Calculated properties

Formula  Symmetry  System  Functional  Remark  Energy relative to the unstrained cell [meV/atom]
tetragonal SnCuO₂  P4mm, No. 99  -1.5% [100] uniaxial strain  DFT (LDA)  doubtful  1.690